{"formula": "CsAgS3", "sg": "C2/c", "case": "(010) surface", "xc": "the study of adsorption in HSE06+D4 (starting from r2SCAN+rVV10's structures)", "HSE06-D4 adsorption energy of CO [eV]": -0.21}